Formula & Space group & System & Functional & Remark & Al 2p core-level shift relative to the perfect crystal [eV] \\
\hline
α-Al2O3 & R-3c & Se on O's site, charge 0, atom: Al with 5 O at 1.77 to 2.12 Å and 1 Se at 2.15 Å, 2.2 Å from the defect & HSE06 ΔSCF on r²SCAN geometries & such values missed their lab check, which had only other elements & -0.53 \\